First-principles data

crystal  symmetry  method  result
zvyagintsevite (Pd3Pb)  -  DFT-r2SCAN  Pd 4d projected DOS at the Fermi level (states/eV per Pd atom) 0.19; Pb 6s projected DOS at the Fermi level (states/eV per Pb atom) 0.013; Pb 6p projected DOS at the Fermi level (states/eV per Pb atom) 0.063
Ba7Ca5  C2/m  DFT-r2SCAN  Ba 5d projected DOS at the Fermi level (states/eV per Ba atom) 0.86; Ca 3d projected DOS at the Fermi level (states/eV per Ca atom) 0.42
orthorhombic AgAuTe2  Immm  r²SCAN+rVV10  Ag 4d projected DOS at the Fermi level (states/eV per Ag atom) 0.070; Au 5d projected DOS at the Fermi level (states/eV per Au atom) 0.10; Te 5s projected DOS at the Fermi level (states/eV per Te atom) 0.014; Te 5p projected DOS at the Fermi level (states/eV per Te atom) 0.39
orthorhombic YSc2Cu4Ge4  Immm  DFT-r2SCAN  Y 4d projected DOS at the Fermi level (states/eV per Y atom) 0.33; Sc 3d projected DOS at the Fermi level (states/eV per Sc atom) 0.35; Cu 3d projected DOS at the Fermi level (states/eV per Cu atom) 0.075; Ge 4s projected DOS at the Fermi level (states/eV per Ge atom) 0.010; Ge 4p projected DOS at the Fermi level (states/eV per Ge atom) 0.15